Calculations on CNH$_{2}$/Rh(111) with rev-vdW-DF2 yield a shortest interfacial C–Rh bond, adsorbate C to surface Rh of 1.98 Å, an internal C-N bond length of the adsorbate of 1.35 Å and an internal N-H bond length of the adsorbate of 1.02 Å.